First-principles data

A 2D sheet of CdI2-type hafnium(IV) sulfide (1-layer-thick film) was studied in LAK, where its calculated smallest direct gap equals 2.697 eV.